Calculated properties

Calculations on SrAg2PdF6 in P21/c with r2SCAN shifted to the HSE06 gap yield a n (E ∥ b, λ = 589 nm) of 1.76, a n(589 nm) at 29° from c of 1.78 and a 589 nm refractive index along an indicatrix axis inclined at 38° to a of 1.92.
With r2SCAN+rVV10, we obtain for TlIn2Br2Cl in I4/mmm an electron DOS mass m_de of 0.79 mₑ, an effective density of states at the conduction band edge at 300 K of 1.8e+19 cm^-3, a splitting between the lowest and second-lowest conduction bands of 0.37 eV, a valence-band hole effective mass of 0.35 mₑ, a hole density-of-states effective mass of 0.90 mₑ and an effective density of states in the valence band at 300 K of 2.1e+19 cm^-3.